| compound | space group | system | theory | remark | result | experiment |
|---|---|---|---|---|---|---|
| BaSnO3 | R-3 | - | MS2 | - | computed widest gap in the density of states around E_F 3.209 eV; computed energy gap between occupied and unoccupied states 3.209 eV | BaSnO3 (phase not stated): band gap 2.99 eV (single crystal, 297 K, indirect, undoped, extrapolated absorption edge, optical absorption) |
| MoRh2 | Pnma | (001) facet, d_slab = 12.3 Å | PBEsol | - | near-Fermi-level density of states (DOS, window half-width ≈ 0.2 eV) 0.753 states/eV per atom | - |
| AgCu2PS4 | Pmn21 | substitutional Pd on the Cu site, with 25% palladium | r2SCAN | - | unit-cell edge length a 7.673 Å; b 6.334 Å; lattice constant c 6.169 Å; average bond length at the dopant site (4 nearest neighbors) 2.471 Å; ΔV_atom/V_atom 1.308 % | - |
| SrRh2Bi2 | P21/m | (010) facet, d_slab = 9.5 Å | PET-OMat-S (machine-learned potential) | doubtful: the cells may differ in a second way, such as a distortion that only some of them made, so their differences needn't come from the stated change | surface energy per unit area 0.58 J m-2 | - |